With DFT-PBEsol, we obtain for Li2Pd2H3 (P4/mmm) a bulk modulus of 104 GPa. Calculations on rock-salt InN (Fm-3m) with strained cells' stresses (r²SCAN) yield a longitudinal modulus, as AMSET was given it of 332 GPa.